Relaxed structures from a DFT study of these cases:
- a Si vacancy with added 3 H near the interface of Si4O5N2 on Si(001)
- a Si vacancy near the interface of Si4O5N2 on Si(001)

They can include metastable forms and reference structures, such as a clean host or a free molecule. Learned potentials proposed many of the starting structures, and made any amorphous part.

A periodic cell (H9N22O54Si153, charge +5), relaxed in r2SCAN:
238
Lattice="11.5491 0 0 0 11.5491 0 -0.5436 -0.5228 28.8671" pbc="T T T"
O 10.867 7.344 0.083
O 3.293 11.332 0.406
O 0.402 11.356 0.365
Si 9.255 3.811 0.513
Si 10.3 11.391 0.494
O 5.101 6.024 0.627
Si 4.939 11.279 0.637
Si 2.143 3.567 0.735
Si 4.553 7.55 0.671
Si 5.111 3.258 0.832
Si 9.46 7.461 0.987
Si 2.262 7.598 1.059
Si 1.837 11.37 1.181
Si 9.562 1.787 1.815
O 5.592 8.105 1.806
Si 5.466 5.231 2.049
Si 9.556 9.575 1.997
Si 1.816 5.545 2.112
Si 5.5 1.473 2.193
Si 9.429 5.505 2.187
Si 1.84 1.843 2.338
Si 5.562 9.666 2.328
Si 1.825 9.416 2.452
Si 7.612 1.738 3.292
Si 11.339 1.876 3.445
Si 7.433 5.599 3.388
Si 7.638 9.675 3.436
Si 11.411 5.568 3.451
Si 3.682 5.564 3.557
Si 11.335 9.497 3.552
Si 3.725 1.733 3.69
Si 3.708 9.587 3.784
Si 7.546 7.609 4.708
Si 11.393 -0.076 4.84
Si 7.541 3.681 4.759
Si 11.403 7.514 4.836
Si 7.624 -0.04 4.865
Si 11.405 3.727 4.902
Si 3.759 7.519 4.92
Si 3.747 3.704 4.983
Si 3.707 11.452 5.128
Si 9.449 7.575 6.147
Si 9.512 -0.06 6.245
Si 9.453 3.743 6.197
Si 1.781 7.576 6.206
Si 5.708 7.592 6.214
Si 1.706 -0.066 6.3
Si 5.727 -0.07 6.301
Si 1.783 3.719 6.271
Si 5.707 3.713 6.26
Si 9.519 9.511 7.533
Si 9.523 1.847 7.611
Si 1.815 5.672 7.605
Si 5.717 5.673 7.593
Si 9.493 5.681 7.559
Si 1.787 9.51 7.565
Si 5.707 9.512 7.598
Si 1.791 1.831 7.664
Si 5.711 1.835 7.675
Si -0.125 5.708 8.946
Si 3.767 5.699 8.948
Si -0.122 9.536 8.93
Si 3.726 9.543 8.9
Si 3.747 1.833 8.98
Si 7.644 1.849 9.02
Si -0.124 1.852 9.002
Si 7.62 5.707 8.976
Si 7.634 9.53 8.953
Si -0.087 -0.104 10.326
Si 3.744 -0.112 10.304
Si 7.639 -0.107 10.338
Si -0.084 3.787 10.322
Si 3.769 3.769 10.321
Si 7.674 3.799 10.345
Si -0.076 7.648 10.311
Si 7.65 7.63 10.339
Si 3.749 7.654 10.294
Si 5.673 -0.113 11.648
Si 5.727 3.775 11.642
Si 5.683 7.712 11.636
Si 1.841 -0.101 11.704
Si 9.561 -0.087 11.713
Si 1.833 3.779 11.686
Si 9.597 3.836 11.734
Si 1.838 7.641 11.703
Si 9.588 7.68 11.709
Si 5.704 5.759 12.893
Si 1.828 1.847 13.047
Si 5.703 1.815 12.966
Si 9.538 1.866 13.025
Si 1.865 5.698 13.053
Si 9.736 5.793 13.084
Si 1.883 9.549 13.117
Si 5.731 9.588 13.106
Si 9.555 9.57 13.138
Si 7.674 5.886 14.131
Si 3.803 1.893 14.337
Si 3.834 5.718 14.316
Si 7.598 1.795 14.358
Si -0.119 1.851 14.409
Si 3.825 9.54 14.495
Si -0.05 9.567 14.493
Si 7.645 9.695 14.548
Si 0.098 5.772 14.632
Si 7.409 3.911 15.272
Si 3.874 0.014 15.724
Si 3.813 3.814 15.732
Si 7.607 7.659 15.7
Si -0.168 -0.05 15.833
Si 3.916 7.545 15.788
Si -0.207 3.705 15.864
Si 7.719 0.071 16.038
Si 0.064 7.822 16.076
H 2.706 7.309 16.612
Si 9.112 3.889 16.747
Si 1.863 0.232 16.866
Si 5.766 4.48 16.859
Si 9.535 7.126 16.885
H 1.905 1.858 16.951
Si 1.857 3.51 17.017
Si 5.829 6.831 16.958
Si 5.687 0.107 17.24
N 9.238 5.478 17.437
Si 9.688 -0.074 17.543
O 0.888 8.392 17.478
O 8.422 2.812 17.827
O 5.503 10.229 18.071
N 5.725 1.428 18.427
O 6.193 4.008 18.413
O 9.507 10.085 18.422
Si 7.015 2.62 18.647
O 2.093 3.719 18.622
O 6.12 6.991 18.566
O 10.148 1.061 18.69
N 9.952 7.476 18.729
H 10.974 7.551 18.735
O 3.238 8.957 18.78
Si 1.622 8.74 18.914
Si 9.534 5.756 19.061
Si 1.889 0.069 19.187
Si 4.402 10.002 19.252
N 3.597 -0.027 19.488
O 10.768 4.809 19.533
Si 9.351 8.933 19.565
N 1.054 10.192 19.727
Si 4.614 1.343 19.787
N 1.065 1.501 19.839
O 1.273 7.422 19.806
Si 6.985 6.975 19.924
N 7.771 8.53 20.018
Si 10.922 1.342 20.081
O 7.564 2.192 20.112
Si 2.016 2.939 20.06
N 8.26 5.76 20.158
N 3.547 2.488 20.623
O 5.26 9.526 20.552
H 1.69 7.342 20.669
O 7.474 11.074 20.686
O 10.375 9.156 20.82
Si -0.378 4.327 21.022
H 5.999 6.822 20.989
Si 6.842 9.608 20.981
O 10.669 0.136 21.095
O 10.336 2.716 21.059
O 1.17 3.916 21.096
Si -0.023 10.284 21.11
Si 7.103 1.028 21.178
N 5.434 1.114 21.329
Si 8.683 5.459 21.81
H 3.004 0.389 22.051
Si 3.941 1.515 22.103
N 10.445 5.423 22.086
O 8.27 3.949 22.267
O 8.129 1.351 22.397
Si 9.13 2.596 22.434
O 7.072 9.163 22.527
O 0.781 10.313 22.508
O 7.903 6.596 22.595
Si 7.043 7.755 23.347
O 5.478 7.329 23.401
H 1.461 5.249 23.643
O 3.945 1.972 23.655
O 10.079 2.499 23.691
Si 10.793 6.006 23.73
O 10.64 7.638 23.858
Si 1.019 10.807 24.079
N 0.715 5.365 24.319
O 3.105 8.024 24.347
O 2.489 -0.123 24.396
O -0.02 0.457 24.397
H 6.893 4.34 24.393
O 9.498 5.457 24.531
Si 4.578 7.468 24.741
Si 3.548 0.991 24.944
N 7.704 7.718 24.924
Si 10.518 1.571 24.972
N 0.771 9.381 24.997
N 6.956 4.932 25.208
Si 10.783 8.651 25.159
O 9.692 9.831 25.326
O 4.894 0.251 25.441
Si 8.231 6.05 25.364
O 4.458 6.006 25.46
O 9.239 0.844 25.635
Si 2.073 8.434 25.552
N 5.264 8.621 25.825
O -0.376 2.596 26.016
Si 1.233 5.483 25.98
N 7.228 10.526 26.049
O 2.971 1.901 26.149
Si 6.95 8.812 26.056
Si 5.605 5.131 26.235
O 1.732 7.003 26.242
Si 8.88 10.926 26.229
O 2.358 4.406 26.43
O 10.775 7.769 26.508
O 2.82 9.357 26.649
Si 5.905 -0.086 26.677
N 5.001 3.641 26.834
Si 3.314 3.242 27.029
N -0.133 5.168 26.975
N 8.732 6.119 26.977
Si 4.328 9.119 27.168
O 6.468 1.291 27.333
Si -0.47 3.521 27.341
Si 10.346 6.457 27.363
O 6.178 6.025 27.474
O 7.344 8.363 27.573
O 9.266 10.878 27.814
N 5.016 10.545 27.882
Si 5.999 2.73 27.955
Si 7.518 6.786 27.992
O 9.672 3.413 28.088
O 4.274 7.918 28.235
O 0.549 2.859 28.395
O 7.282 3.469 28.61
H 1.159 7.302 28.583
N 3.097 2.948 28.759

A periodic cell (H9N22O54Si153, charge +5), relaxed in r2SCAN:
238
Lattice="11.5491 0 0 0 11.5491 0 -0.5436 -0.5228 28.8671" pbc="T T T"
O 10.893 7.29 0.131
O 0.398 11.358 0.343
O 3.3 11.335 0.369
Si 9.28 3.832 0.525
Si 10.299 11.42 0.509
O 5.152 6.032 0.61
Si 4.946 11.277 0.629
Si 2.172 3.564 0.685
Si 4.582 7.548 0.661
Si 5.157 3.278 0.818
Si 9.46 7.451 0.99
Si 2.283 7.595 1.036
Si 1.843 11.366 1.153
Si 9.559 1.8 1.825
O 5.586 8.102 1.823
Si 5.476 5.235 2.044
Si 9.549 9.579 1.979
Si 1.806 5.537 2.07
Si 5.494 1.477 2.171
Si 9.401 5.508 2.207
Si 1.839 1.843 2.296
Si 5.553 9.675 2.316
Si 1.826 9.42 2.423
Si 7.596 1.734 3.29
Si 11.344 1.873 3.436
Si 7.413 5.597 3.409
Si 11.405 5.565 3.436
Si 7.629 9.671 3.425
Si 3.669 5.555 3.532
Si 11.334 9.481 3.533
Si 3.713 1.73 3.669
Si 3.701 9.582 3.772
Si 7.519 7.611 4.708
Si 11.37 -0.086 4.823
Si 7.514 3.667 4.763
Si 11.373 7.508 4.823
Si 7.598 -0.048 4.862
Si 11.386 3.723 4.89
Si 3.726 7.511 4.899
Si 3.723 3.695 4.968
Si 3.676 11.451 5.112
Si 9.422 7.555 6.144
Si 9.487 -0.077 6.24
Si 9.43 3.726 6.191
Si 1.752 7.553 6.193
Si 5.673 7.572 6.203
Si 1.678 -0.088 6.287
Si 5.693 -0.089 6.296
Si 1.758 3.703 6.263
Si 5.678 3.689 6.263
Si 9.473 9.49 7.53
Si 9.48 1.832 7.611
Si 1.766 5.654 7.596
Si 5.678 5.654 7.589
Si 9.449 5.662 7.557
Si 1.734 9.485 7.552
Si 5.657 9.485 7.592
Si 1.739 1.809 7.652
Si 5.67 1.81 7.686
Si 3.718 5.673 8.937
Si 11.377 5.678 8.947
Si -0.168 9.502 8.925
Si 3.671 9.509 8.888
Si -0.169 1.823 9.004
Si 3.686 1.809 8.973
Si 7.607 1.808 9.04
Si 7.577 5.673 8.983
Si 7.583 9.492 8.951
Si -0.143 -0.139 10.321
Si 3.695 -0.147 10.282
Si -0.161 3.76 10.326
Si 3.67 3.751 10.314
Si -0.139 7.616 10.313
Si 3.681 7.62 10.288
Si 7.595 7.596 10.35
Si 7.612 -0.165 10.359
Si 7.588 3.77 10.361
Si 5.619 -0.148 11.627
Si 5.611 3.736 11.64
Si 5.611 7.675 11.633
Si 1.794 -0.126 11.674
Si 1.739 3.791 11.713
Si 9.522 3.767 11.742
Si 1.769 7.606 11.714
Si 9.538 7.617 11.73
Si 9.542 -0.2 11.758
Si 5.51 5.716 12.887
Si 1.769 1.819 13.009
Si 5.607 1.77 12.959
Si 9.448 1.782 13.016
Si 1.658 5.708 13.129
Si 9.608 5.72 13.088
Si 1.865 9.532 13.092
Si 5.726 9.561 13.08
Si 9.618 9.45 13.236
Si 7.503 5.808 14.055
Si 7.496 1.736 14.346
Si -0.172 1.756 14.339
Si 3.709 1.857 14.345
Si 3.651 5.725 14.369
Si 3.817 9.522 14.446
Si 7.63 9.63 14.535
Si 0.08 9.378 14.65
Si -0.159 5.823 14.865
Si 7.291 3.862 15.253
Si 7.479 7.56 15.603
Si 3.794 -0.035 15.735
Si 3.673 3.782 15.743
Si -0.171 -0.126 15.787
Si 11.21 3.583 15.803
Si 3.623 7.602 15.833
Si 7.662 0.013 16.021
Si 1.144 7.614 16.127
Si 9.523 6.908 16.591
Si 9.002 3.732 16.723
Si 5.637 4.449 16.832
Si 1.797 0.139 16.938
Si 1.693 3.408 16.956
Si 5.712 6.812 16.957
H 1.866 1.773 17.066
Si 5.619 0.039 17.223
Si 9.682 -0.039 17.447
N 9.233 5.301 17.387
O 8.271 2.665 17.778
O 1.051 7.877 17.881
O 5.393 10.142 18.08
H 3.623 8.16 18.204
N 9.776 7.542 18.292
N 5.627 1.355 18.424
O 6.072 3.97 18.377
O 9.54 10.175 18.377
O 6.158 6.978 18.541
O 10.213 1.09 18.552
Si 6.885 2.584 18.63
O 1.716 3.729 18.595
H 0.079 4.797 18.768
Si 9.515 5.98 18.861
O 3.308 8.668 19.03
Si 1.568 8.481 19.245
Si 1.848 -0.023 19.284
Si 9.395 8.87 19.307
O 11.104 5.331 19.414
Si 4.476 10.006 19.394
N 3.552 -0.126 19.574
Si 4.542 1.315 19.789
N 1.016 1.425 19.941
Si 7.072 7.057 19.881
N 7.813 8.629 19.942
N 1.173 9.986 19.908
Si 1.894 2.942 20.05
Si 10.819 1.259 20.052
O 7.386 2.295 20.13
N 8.421 5.889 20.107
N 3.461 2.499 20.541
O 1.373 7.083 20.47
O 10.455 8.915 20.617
O 5.35 9.541 20.647
O 7.463 -0.349 20.725
O 10.571 -0.091 20.895
O 10.161 2.46 20.921
Si 0.329 5.504 20.908
O 1.284 4.216 21.005
H 6.11 6.853 20.959
Si 6.978 9.684 20.995
Si -0.106 10.129 21.131
Si 7.027 1.139 21.233
N 5.339 1.125 21.336
H 1.903 7.296 21.264
Si 8.897 5.61 21.739
H 2.864 0.5 22.044
N 10.673 5.85 22
Si 3.861 1.572 22.092
O 8.571 4.104 22.176
Si 9.225 2.628 22.284
O 8.008 1.559 22.442
O 8.02 6.695 22.512
O 7.228 9.234 22.528
O 0.635 10.271 22.559
Si 7.151 7.808 23.316
O 5.57 7.417 23.352
O 3.918 2.023 23.639
O 10.137 2.495 23.588
Si 10.891 6.154 23.748
H 0.874 4.465 23.916
O 10.772 7.743 24.013
Si 1.006 10.854 24.1
O 2.497 -0.083 24.336
N 0.8 5.419 24.264
O 3.184 8.097 24.305
O -0.003 0.512 24.43
H 7.013 4.332 24.365
O 9.547 5.527 24.392
Si 4.659 7.515 24.698
Si 3.555 1.018 24.929
Si 10.502 1.641 24.925
N 7.785 7.752 24.896
N 0.841 9.471 25.075
N 7.035 4.959 25.155
Si 8.309 6.08 25.315
Si 10.867 8.75 25.317
O 4.895 0.263 25.415
O 4.538 6.038 25.385
O 9.752 9.904 25.409
Si 2.158 8.496 25.526
O 9.235 0.914 25.612
N 5.337 8.635 25.811
O -0.425 2.716 25.947
Si 1.303 5.524 25.951
Si 7.022 8.843 26.032
N 7.255 10.563 26.024
O 2.991 1.929 26.134
Si 5.671 5.149 26.176
O 1.757 7.055 26.15
Si 8.888 11.011 26.25
O 2.421 4.438 26.371
O 2.91 9.365 26.648
Si 5.916 -0.07 26.656
O 10.856 7.875 26.663
N 5.048 3.672 26.794
N 8.827 6.15 26.922
Si 3.361 3.273 27.01
N -0.047 5.22 26.978
Si 4.412 9.113 27.172
O 6.475 1.313 27.293
Si -0.419 3.571 27.326
O 6.252 6.045 27.409
Si 10.42 6.489 27.4
O 7.428 8.381 27.539
O 9.237 10.992 27.837
Si 6.039 2.756 27.928
Si 7.591 6.796 27.944
N 5.064 10.553 27.878
O 9.78 3.502 28.173
O 4.346 7.901 28.22
O 0.649 2.838 28.277
O 7.356 3.475 28.532
H 1.198 7.304 28.551
N 3.147 2.983 28.734

A periodic cell (H9N22O54Si153, charge +5), relaxed in r2SCAN:
238
Lattice="11.5491 0 0 0 11.5491 0 -0.5436 -0.5228 28.8671" pbc="T T T"
O 10.894 7.288 0.118
O 0.398 11.358 0.342
O 3.3 11.334 0.371
Si 9.279 3.831 0.517
Si 10.299 11.422 0.499
O 5.156 6.031 0.611
Si 4.945 11.274 0.633
Si 2.169 3.567 0.684
Si 4.581 7.544 0.662
Si 5.156 3.281 0.817
Si 9.462 7.447 0.979
Si 2.281 7.594 1.03
Si 1.842 11.367 1.152
Si 9.556 1.8 1.818
O 5.581 8.102 1.826
Si 5.478 5.236 2.046
Si 9.546 9.577 1.969
Si 1.803 5.538 2.069
Si 5.492 1.48 2.169
Si 9.402 5.508 2.2
Si 1.838 1.845 2.294
Si 5.549 9.672 2.321
Si 1.824 9.418 2.42
Si 7.594 1.736 3.285
Si 11.341 1.876 3.429
Si 7.415 5.599 3.406
Si 11.402 5.566 3.432
Si 7.629 9.672 3.42
Si 3.667 5.556 3.53
Si 11.33 9.483 3.524
Si 3.712 1.733 3.667
Si 3.696 9.582 3.772
Si 7.518 7.613 4.705
Si 11.367 -0.084 4.813
Si 7.513 3.67 4.758
Si 11.371 7.51 4.817
Si 7.595 -0.045 4.856
Si 11.384 3.724 4.885
Si 3.724 7.512 4.899
Si 3.72 3.697 4.967
Si 3.673 11.453 5.11
Si 9.421 7.558 6.137
Si 9.485 -0.073 6.23
Si 9.428 3.729 6.185
Si 1.747 7.556 6.189
Si 5.672 7.577 6.202
Si 1.672 -0.086 6.281
Si 5.689 -0.084 6.293
Si 1.754 3.705 6.26
Si 5.678 3.693 6.259
Si 9.448 5.665 7.549
Si 1.73 9.488 7.547
Si 9.473 9.495 7.518
Si 1.733 1.811 7.647
Si 9.478 1.834 7.601
Si 1.76 5.656 7.593
Si 5.675 5.657 7.586
Si 5.656 9.492 7.591
Si 5.666 1.815 7.683
Si 3.713 5.679 8.932
Si 11.372 5.682 8.944
Si 3.665 9.516 8.883
Si 7.59 9.499 8.944
Si 11.375 9.508 8.919
Si 3.679 1.816 8.969
Si 7.608 1.808 9.03
Si 11.373 1.827 8.998
Si 7.578 5.678 8.976
Si -0.148 -0.134 10.317
Si 3.693 -0.139 10.275
Si -0.172 3.76 10.322
Si 3.655 3.758 10.313
Si 7.587 3.769 10.346
Si -0.147 7.623 10.306
Si 3.676 7.626 10.283
Si 7.601 7.603 10.337
Si 7.625 -0.159 10.356
Si 5.625 -0.151 11.608
Si 5.609 3.734 11.617
Si 5.616 7.686 11.612
Si 1.788 -0.114 11.666
Si 1.718 3.812 11.717
Si 9.511 3.77 11.739
Si 1.759 7.619 11.704
Si 9.534 7.619 11.73
Si 9.551 -0.195 11.774
Si 5.514 5.719 12.846
Si 5.621 1.766 12.933
Si 1.762 1.831 13.004
Si 9.448 1.794 13.035
Si 1.623 5.734 13.134
Si 9.604 5.718 13.083
Si 1.868 9.546 13.081
Si 5.736 9.566 13.067
Si 9.628 9.445 13.246
Si 7.492 5.806 14.036
Si 3.721 1.834 14.309
Si 3.651 5.767 14.302
Si 7.485 1.72 14.354
Si -0.163 1.768 14.366
Si 3.823 9.53 14.424
Si 7.631 9.626 14.536
Si 0.106 9.371 14.653
Si -0.216 5.89 14.942
Si 7.269 3.857 15.234
Si 3.699 3.803 15.633
Si 7.449 7.55 15.591
Si 3.806 -0.036 15.733
Si -0.169 -0.132 15.792
Si 11.152 3.621 15.834
Si 3.64 7.605 15.794
Si 7.638 0.001 16.04
Si 1.214 7.628 16.183
Si 9.482 6.875 16.576
Si 1.72 3.393 16.793
Si 8.938 3.728 16.75
Si 5.624 4.472 16.812
Si 1.809 0.12 16.922
H 1.821 1.793 17.023
Si 5.665 6.839 16.965
Si 5.594 -0.004 17.272
Si 9.673 -0.034 17.438
N 9.163 5.296 17.405
O 8.208 2.661 17.794
O 1.082 7.92 17.902
O 5.335 10.116 18.103
N 9.746 7.548 18.257
O 5.987 3.948 18.364
O 9.533 10.186 18.366
O 10.194 1.109 18.537
N 5.602 1.325 18.466
O 6.149 6.964 18.537
O 2.221 3.661 18.576
H 3.104 4.077 18.567
H 0.017 5.065 18.603
Si 6.826 2.577 18.653
Si 9.463 6.003 18.863
Si 1.696 8.56 19.221
O 3.306 8.669 19.247
Si 1.85 -0.025 19.266
Si 9.384 8.878 19.291
O 11.068 5.377 19.385
Si 4.405 9.905 19.424
N 3.534 -0.149 19.607
Si 4.547 1.235 19.851
N 1.006 1.471 19.881
Si 7.045 7.08 19.883
N 7.802 8.639 19.923
N 1.105 10.031 19.858
Si 10.801 1.287 20.034
N 8.39 5.903 20.116
O 7.336 2.326 20.157
Si 1.942 2.882 20.156
O 1.372 6.978 20.505
N 3.493 2.456 20.648
O 10.419 8.938 20.615
O 7.513 -0.337 20.711
O 5.373 9.579 20.669
O 10.578 -0.049 20.899
O 10.152 2.49 20.904
O 1.263 4.211 20.902
Si 0.341 5.552 20.872
H 6.089 6.885 20.967
Si 6.986 9.705 20.986
Si -0.122 10.145 21.106
Si 7.046 1.13 21.245
H 2.032 7.102 21.213
N 5.364 1.058 21.389
Si 8.892 5.613 21.738
N 10.669 5.828 21.977
H 2.91 0.436 22.103
Si 3.901 1.511 22.162
O 8.554 4.109 22.18
Si 9.232 2.644 22.282
O 8.032 1.559 22.445
O 8.025 6.701 22.519
O 7.261 9.249 22.519
O 0.626 10.279 22.539
O 5.582 7.438 23.349
Si 7.163 7.828 23.31
O 10.156 2.51 23.578
O 3.933 2.004 23.692
Si 10.89 6.148 23.724
H 0.841 4.443 23.923
O 10.772 7.737 23.992
Si 0.998 10.846 24.083
N 0.796 5.406 24.249
H 7.003 4.349 24.341
O 3.191 8.101 24.3
O 2.485 -0.092 24.359
O -0.007 0.509 24.414
O 9.549 5.527 24.384
Si 4.667 7.521 24.691
Si 10.504 1.64 24.912
N 7.791 7.757 24.894
Si 3.544 0.994 24.968
N 7.036 4.957 25.147
N 0.839 9.462 25.059
Si 8.31 6.08 25.303
Si 10.864 8.741 25.298
O 4.884 0.235 25.442
O 4.542 6.038 25.371
O 9.755 9.902 25.397
Si 2.158 8.493 25.516
O 9.233 0.913 25.593
N 5.341 8.632 25.816
O -0.421 2.706 25.945
Si 1.301 5.518 25.936
Si 7.025 8.839 26.034
N 7.259 10.56 26.03
O 1.756 7.048 26.134
O 2.984 1.912 26.169
Si 5.671 5.148 26.165
Si 8.893 11.01 26.238
O 2.419 4.43 26.358
O 10.852 7.867 26.645
O 2.907 9.357 26.646
Si 5.92 -0.081 26.671
N 5.045 3.67 26.789
N 8.825 6.142 26.913
Si 3.358 3.274 27.013
N -0.046 5.214 26.969
Si 4.41 9.107 27.172
O 6.473 1.308 27.301
Si -0.418 3.566 27.32
O 6.25 6.04 27.403
Si 10.419 6.483 27.387
O 7.431 8.375 27.54
O 9.249 10.998 27.825
Si 6.037 2.757 27.924
Si 7.591 6.788 27.936
N 5.068 10.54 27.889
O 9.78 3.497 28.166
O 4.343 7.895 28.22
O 0.649 2.838 28.276
O 7.354 3.476 28.527
H 1.198 7.301 28.545
N 3.146 2.996 28.74

A periodic cell (H9N22O54Si153, charge +3), relaxed in HSE06:
238
Lattice="11.5491 0 0 0 11.5491 0 -0.5436 -0.5228 28.8671" pbc="T T T"
O 10.875 7.336 0.079
O 0.409 11.366 0.341
O 3.295 11.322 0.363
Si 10.316 11.39 0.517
Si 9.269 3.802 0.554
O 5.107 6.042 0.628
Si 4.547 7.558 0.698
Si 4.932 11.255 0.653
Si 2.166 3.579 0.75
Si 5.126 3.283 0.866
Si 9.477 7.462 0.999
Si 2.263 7.606 1.093
Si 1.849 11.368 1.17
Si 9.573 1.777 1.827
O 5.577 8.097 1.839
Si 9.585 9.58 2
Si 5.464 5.249 2.056
Si 1.824 5.548 2.109
Si 5.486 1.463 2.17
Si 9.429 5.511 2.201
Si 1.86 1.833 2.305
Si 5.56 9.679 2.306
Si 1.841 9.454 2.446
Si 7.601 1.736 3.284
Si 11.363 1.873 3.446
Si 7.429 5.614 3.401
Si 7.644 9.673 3.417
Si 11.421 5.577 3.463
Si 3.689 5.594 3.567
Si 11.363 9.481 3.566
Si 3.729 1.742 3.692
Si 3.733 9.603 3.784
Si 7.54 3.678 4.749
Si 7.544 7.622 4.709
Si 11.399 -0.071 4.828
Si 11.396 7.519 4.843
Si 7.622 -0.039 4.852
Si 11.413 3.724 4.89
Si 3.752 7.552 4.916
Si 3.751 3.715 4.964
Si 3.701 -0.072 5.121
Si 9.519 -0.065 6.231
Si 9.457 3.743 6.188
Si 1.784 7.574 6.211
Si 5.704 7.596 6.213
Si 9.451 7.569 6.153
Si 1.713 -0.07 6.298
Si 5.726 -0.07 6.292
Si 1.79 3.724 6.266
Si 5.706 3.718 6.255
Si 9.51 9.512 7.53
Si 9.52 1.845 7.599
Si 1.809 5.676 7.602
Si 5.72 5.678 7.589
Si 9.484 5.679 7.559
Si 1.771 9.512 7.564
Si 5.699 9.517 7.595
Si 1.787 1.835 7.655
Si 5.713 1.837 7.667
Si -0.128 5.703 8.944
Si 3.764 5.697 8.942
Si -0.125 9.534 8.927
Si 3.718 9.546 8.894
Si 7.631 9.53 8.949
Si 3.745 1.832 8.971
Si 7.647 1.847 9.015
Si -0.124 1.85 8.996
Si 7.618 5.701 8.978
Si -0.099 -0.104 10.323
Si 3.736 -0.112 10.3
Si 7.633 -0.109 10.335
Si -0.093 3.786 10.319
Si 3.767 3.769 10.315
Si 7.672 3.798 10.346
Si -0.09 7.649 10.308
Si 7.643 7.631 10.338
Si 3.74 7.656 10.288
Si 5.668 -0.113 11.641
Si 5.723 3.77 11.638
Si 5.676 7.711 11.629
Si 1.834 -0.101 11.698
Si 9.556 -0.091 11.713
Si 1.829 3.777 11.678
Si 9.595 3.831 11.735
Si 1.829 7.641 11.695
Si 9.583 7.679 11.707
Si 5.696 5.757 12.883
Si 1.821 1.846 13.041
Si 5.696 1.812 12.963
Si 9.529 1.862 13.024
Si 1.86 5.699 13.046
Si 9.731 5.793 13.081
Si 1.877 9.548 13.113
Si 5.727 9.588 13.097
Si 9.55 9.567 13.139
Si 7.667 5.883 14.115
Si 3.796 1.894 14.329
Si 3.831 5.72 14.308
Si 7.591 1.794 14.353
Si -0.125 1.851 14.401
Si 3.824 9.539 14.483
Si -0.051 9.562 14.495
Si 7.639 9.695 14.543
Si 0.095 5.77 14.627
Si 7.402 3.913 15.263
Si 3.868 0.014 15.711
Si 3.804 3.816 15.72
Si 7.599 7.652 15.682
Si -0.176 -0.048 15.826
Si 3.916 7.547 15.778
Si -0.218 3.704 15.853
Si 7.709 0.073 16.031
Si 0.064 7.809 16.074
H 2.706 7.328 16.607
Si 9.103 3.894 16.738
Si 5.756 4.478 16.843
Si 1.857 0.237 16.855
H 1.904 1.858 16.944
Si 5.83 6.825 16.947
Si 9.524 7.121 16.868
Si 1.848 3.51 17.003
Si 5.674 0.113 17.229
N 9.241 5.478 17.439
Si 9.681 -0.064 17.531
O 0.874 8.358 17.506
O 8.406 2.813 17.813
O 5.495 10.241 18.069
N 5.71 1.433 18.418
O 6.178 4.004 18.399
O 9.499 10.1 18.418
Si 7 2.621 18.628
O 2.084 3.713 18.61
O 6.146 6.987 18.553
O 10.146 1.067 18.686
N 9.941 7.49 18.71
H 10.959 7.586 18.676
O 3.233 8.972 18.775
Si 1.623 8.739 18.922
Si 9.539 5.772 19.057
Si 1.886 0.071 19.176
Si 4.397 10.014 19.246
N 3.591 -0.02 19.485
O 10.768 4.826 19.539
Si 9.348 8.946 19.554
N 1.056 10.197 19.726
Si 4.607 1.35 19.779
N 1.063 1.502 19.828
O 1.311 7.438 19.848
Si 6.995 6.985 19.918
Si 2.01 2.94 20.047
N 7.771 8.544 20.015
Si 10.922 1.346 20.071
O 7.55 2.192 20.092
N 8.272 5.779 20.161
O 5.255 9.531 20.543
N 3.538 2.49 20.615
H 1.758 7.379 20.695
O 7.458 11.079 20.698
O 10.377 9.17 20.803
Si -0.38 4.333 21.022
H 6 6.834 20.977
Si 6.834 9.61 20.982
O 10.672 0.142 21.084
O 10.342 2.72 21.057
O 1.166 3.915 21.083
Si -0.02 10.293 21.107
Si 7.093 1.039 21.165
N 5.428 1.129 21.315
Si 8.693 5.471 21.814
H 3.006 0.388 22.041
Si 3.937 1.518 22.096
N 10.451 5.429 22.088
O 8.282 3.955 22.253
O 8.123 1.368 22.376
Si 9.134 2.601 22.433
O 7.057 9.158 22.521
O 0.775 10.331 22.507
O 7.895 6.606 22.581
O 5.474 7.328 23.399
Si 7.035 7.753 23.351
O 3.95 1.972 23.643
H 1.456 5.243 23.637
O 10.07 2.481 23.693
Si 10.797 6.012 23.739
O 10.654 7.641 23.868
Si 1.02 10.817 24.086
N 0.714 5.358 24.316
O 3.117 8.013 24.341
O 2.484 -0.097 24.385
O -0.023 0.459 24.408
H 6.918 4.322 24.411
O 9.485 5.468 24.507
Si 4.588 7.461 24.753
Si 3.557 1.002 24.948
N 7.699 7.721 24.918
Si 10.507 1.564 24.989
N 0.784 9.381 24.986
N 6.964 4.939 25.205
Si 10.796 8.652 25.175
O 4.896 0.245 25.428
Si 8.232 6.059 25.367
O 9.7 9.822 25.354
O 4.481 5.999 25.46
Si 2.086 8.427 25.546
O 9.233 0.824 25.633
N 5.265 8.613 25.832
O -0.409 2.597 26.029
Si 1.243 5.473 25.98
O 2.994 1.921 26.141
Si 6.947 8.812 26.064
N 7.225 10.524 26.05
Si 5.622 5.126 26.248
O 1.737 6.995 26.218
Si 8.876 10.915 26.258
O 2.376 4.405 26.41
O 10.803 7.761 26.509
O 2.832 9.344 26.636
Si 5.892 -0.093 26.686
N 5.02 3.643 26.843
N -0.124 5.163 26.964
N 8.752 6.133 26.965
Si 3.331 3.253 27.053
Si 4.332 9.112 27.186
O 6.441 1.289 27.328
Si -0.453 3.52 27.366
Si 10.364 6.453 27.369
O 6.209 6.028 27.468
O 7.36 8.359 27.565
O 9.256 10.882 27.832
N 5.018 10.537 27.878
Si 6.005 2.727 27.983
Si 7.544 6.788 27.999
O 9.717 3.441 28.15
O 4.274 7.914 28.246
O 0.604 2.867 28.371
O 7.322 3.434 28.595
H 1.179 7.294 28.606
N 3.12 2.972 28.762
